DFT results

crystal; symmetry; method; remark; formation energy per atom [eV per atom]
Sc2 Se2 Te1; Immm; vdW-DF-C09; -; -1.6
titanium carbide Ti4C3; Cmmm; vdW-DF-cx; doubtful: it includes the strain energy of another functional's geometry; -0.9
intermetallic CrRu2In; R-3m; PBEsol; not the ground state; 0.2
Al4 B1 Ga3 N8; P3m1; rSCAN; doubtful: it includes the strain energy of another functional's geometry; -1.1
intermetallic BaSrAu4; P6/mmm; PET-OMat-S (machine-learned potential); -; -0.8
strontium copper arsenide SrCu4As2; R-3m; r²SCAN; -; -0.4
TiRu4Zn2Ge; P4/mmm; r²SCAN; -; -0.3
In2SnTe; I-42d; PET-OMAD-S (machine-learned potential); -; -0.1